Computed values

According to r²SCAN+rVV10, NH4PO2F2 (Pnma) has a band gap pressure coefficient of 107 meV/GPa, a calculated change in band gap per unit volumetric strain of -2.21 eV, a calculated dE_g^dir/d ln V of -2.56 eV and a bulk modulus B of 20.7 GPa.
At the r2SCAN meta-GGA level, Ca2HfSnN4 (P2/m) shows a band gap pressure coefficient of 4.5 meV/GPa, a calculated change in band gap per unit volumetric strain of -0.74 eV and a bulk modulus B of 166 GPa.
At the r²SCAN+rVV10 level, C12H14N2O (P21) shows a band gap pressure coefficient of -63.8 meV/GPa, a calculated change in band gap per unit volumetric strain of 0.77 eV, a calculated dE_g^dir/d ln V of -0.06 eV and a bulk modulus B of 12.1 GPa.
According to r2SCAN meta-GGA, β-lead orthovanadate has a band gap pressure coefficient of -27.1 meV/GPa, a calculated change in band gap per unit volumetric strain of 1.27 eV, a calculated dE_g^dir/d ln V of 1.17 eV and a bulk modulus B of 47.0 GPa.
At the r²SCAN+U level, Li2MnF6 (lithium hexafluoromanganate(IV)) (P-3m1) shows a band gap pressure coefficient of 9.5 meV/GPa, a calculated change in band gap per unit volumetric strain of -0.52 eV, a calculated dE_g^dir/d ln V of -0.52 eV, a volume scaling exponent of the magnetic moment of 0.07 and a bulk modulus B of 54.6 GPa.
At the r2SCAN meta-GGA level, ordered Hf0.5Zr0.5O2 (P21/c) shows a band gap pressure coefficient of 15.6 meV/GPa, a calculated change in band gap per unit volumetric strain of -3.37 eV, a calculated dE_g^dir/d ln V of -3.37 eV and a bulk modulus B of 216 GPa.
At the r2SCAN meta-GGA level, Sr2YbRuO6 (P21/c) shows a band gap pressure coefficient of 10.3 meV/GPa, a calculated change in band gap per unit volumetric strain of -1.59 eV, a calculated dE_g^dir/d ln V of -1.49 eV, a volume scaling exponent of the magnetic moment of 0.08 and a bulk modulus B of 154 GPa.
According to r²SCAN+rVV10, OsCl4 (Cmmm) has a band gap pressure coefficient of -77.5 meV/GPa, a calculated change in band gap per unit volumetric strain of 1.41 eV, a calculated dE_g^dir/d ln V of 1.46 eV, a volume scaling exponent of the magnetic moment of 0.19 and a bulk modulus B of 18.2 GPa.
According to r²SCAN+rVV10, Br (bromine) (Cmce) has a band gap pressure coefficient of -45.1 meV/GPa, a calculated change in band gap per unit volumetric strain of 0.62 eV, a calculated dE_g^dir/d ln V of -0.10 eV and a bulk modulus B of 13.7 GPa. In the lab, it shows a bulk modulus of 14.3 GPa (solid).
According to r²SCAN+U+rVV10, (NH4)2CrF5·6H2O (P-3c1) has a band gap pressure coefficient of 48.1 meV/GPa, a calculated change in band gap per unit volumetric strain of -1.41 eV, a calculated dE_g^dir/d ln V of -1.32 eV, a volume scaling exponent of the magnetic moment of -0.02 and a bulk modulus B of 29.3 GPa.
According to r2SCAN meta-GGA, SrNbF7 (P21/m) has a band gap pressure coefficient of 0.6 meV/GPa, a calculated change in band gap per unit volumetric strain of -0.03 eV, a calculated dE_g^dir/d ln V of -0.46 eV and a bulk modulus B of 58.1 GPa.
According to r2SCAN meta-GGA, SrMg2P2 (P-3m1) has a band gap pressure coefficient of -13.0 meV/GPa, a calculated change in band gap per unit volumetric strain of 0.76 eV, a calculated dE_g^dir/d ln V of 0.15 eV and a bulk modulus B of 58.2 GPa.
At the r2SCAN meta-GGA level, KV3O8 (potassium trivanadate) (P21/m) shows a band gap pressure coefficient of 15.2 meV/GPa, a calculated change in band gap per unit volumetric strain of -0.37 eV, a calculated dE_g^dir/d ln V of -0.19 eV and a bulk modulus B of 24.5 GPa.
At the r2SCAN meta-GGA level, monoclinic silicon pyrophosphate shows a band gap pressure coefficient of 81.6 meV/GPa, a calculated change in band gap per unit volumetric strain of -5.60 eV, a calculated dE_g^dir/d ln V of -5.60 eV and a bulk modulus B of 68.6 GPa.
At the r2SCAN meta-GGA level, Rb2K2IrO4 (C2/m) shows a band gap pressure coefficient of -16.1 meV/GPa, a calculated change in band gap per unit volumetric strain of 0.43 eV, a calculated dE_g^dir/d ln V of 0.39 eV, a volume scaling exponent of the magnetic moment of 0.06 and a bulk modulus B of 26.4 GPa.
At the r2SCAN meta-GGA level, EuZnAsF (P4/nmm) shows a band gap pressure coefficient of -1.1 meV/GPa, a calculated change in band gap per unit volumetric strain of 0.07 eV, a calculated dE_g^dir/d ln V of -0.07 eV, a volume scaling exponent of the magnetic moment of 0.04 and a bulk modulus B of 60.8 GPa.
At the r2SCAN meta-GGA level, ZnZrO3 (zinc zirconate) (R-3c) shows a band gap pressure coefficient of 17.1 meV/GPa, a calculated change in band gap per unit volumetric strain of -3.20 eV and a bulk modulus B of 187 GPa.
According to r²SCAN+rVV10, C7H12N2O3 (P-1) has a band gap pressure coefficient of 138 meV/GPa, a calculated change in band gap per unit volumetric strain of -1.93 eV, a calculated dE_g^dir/d ln V of -1.93 eV and a bulk modulus B of 14.0 GPa.
According to r²SCAN+U, Sr3Mn2ZrO9 (P-3m1) has a band gap pressure coefficient of 35.7 meV/GPa, a calculated change in band gap per unit volumetric strain of -6.32 eV, a calculated dE_g^dir/d ln V of -6.73 eV, a volume scaling exponent of the magnetic moment of 0.47 and a bulk modulus B of 177 GPa.
According to r2SCAN meta-GGA, Li5NbO5 (C2/c) has a band gap pressure coefficient of 15.2 meV/GPa, a calculated change in band gap per unit volumetric strain of -1.24 eV, a calculated dE_g^dir/d ln V of -1.11 eV and a bulk modulus B of 81.4 GPa.
According to r2SCAN meta-GGA, Sn4O(PO4)2 (P21/c) has a band gap pressure coefficient of -173 meV/GPa, a calculated change in band gap per unit volumetric strain of 2.96 eV, a calculated dE_g^dir/d ln V of 3.11 eV and a bulk modulus B of 17.1 GPa.
According to r2SCAN meta-GGA, Sr3Cu2Fe2O5Se2 (I4/mmm) has a band gap pressure coefficient of 52.5 meV/GPa, a calculated change in band gap per unit volumetric strain of -4.99 eV, a calculated dE_g^dir/d ln V of -5.10 eV, a volume scaling exponent of the magnetic moment of 0.10 and a bulk modulus B of 95.0 GPa.
According to r²SCAN+rVV10, Sr2Te2S5 (P-1) has a band gap pressure coefficient of -39.8 meV/GPa, a calculated change in band gap per unit volumetric strain of 1.21 eV, a calculated dE_g^dir/d ln V of 0.87 eV and a bulk modulus B of 30.3 GPa.
At the r²SCAN+rVV10 level, C6H6Li2O6 (C2/m) shows a band gap pressure coefficient of -15.5 meV/GPa, a calculated change in band gap per unit volumetric strain of 0.54 eV, a calculated dE_g^dir/d ln V of 0.50 eV and a bulk modulus B of 34.8 GPa.